{"formula": "amorphous SiO₂ surface model (OH coverage = 4.1 nm⁻²)", "case": "band of the Si-O stretch of OH bonded to Si (mixed with the motion of the slab's own bonds; the higher in wavenumber of 2 such; 4 modes per cell) at the reacting site before the step O-H* + O-MoOCl3* → (O)2MoOCl2* + HCl (earlier: MoOCl4 binds at O-H and loses Cl as HCl), in-plane cell area of 1.5 nm²", "xc": "DFT (PBEsol)", "remark": "not checked against measurements; one small patch, and a learned potential made the glass; rough, from few k-points", "infrared intensity (per cell, summed over both in-plane directions) [km/mol]": 330}